DFT results

compound  space group  case  theory  defect formation energy (DFE) with E_F at the center of the band gap, under defect-favoring growth conditions [eV]
LiCuAl2S4  Pmn2_1, #31  point defect Ni(Cu)  the study of a defect (r2SCAN, against HSE06's band edges)  0.41